Sn3Pt2Cs [P-3m1]
functional: r2SCAN
net spin moment: 0.00 μB per atom

InCs3O3 [Cmce], (001) face
functional: r2SCAN
remark: on (001), with the saddle 0.10 eV below the gas
r2SCAN H2(g) dissociative chemisorption barrier: 0 eV

MgLaNaTeO6 [P2_1]
functional: HSE06
theoretical Eg^dir: 4.74 eV
theoretical fundamental gap including spin–orbit effects: 4.75 eV

Ce3O [P6322]
functional: r2SCAN
shear modulus: 25 GPa
Young's modulus: 61 GPa

Mo2CrMn2O12 [Pbcn]
functional: r2SCAN
largest atom-resolved magnetic moment: 3.15 μ_B
magnetisation μ0M: 0.00 T
lowest energy among non-FM spin configurations, referenced to FM: -17 meV per magnetic atom

K2B4N5H [P21/c]
functional: r2SCAN
theoretical Eg^dir: 2.47 eV

ordered Hf1.5Zr0.5Si [Fmm2], ion: Si, by: vacancy, directions: 1
functional: r2SCAN (on a learned potential's structures, which DFT didn't relax again where its forces were small, with any size correction from that potential's own relaxations)
Si vacancy migration barrier along the lowest-energy path: 1.68 eV

Ti3Co4Sb3 [Imm2]
functional: r2SCAN
B0: 156 GPa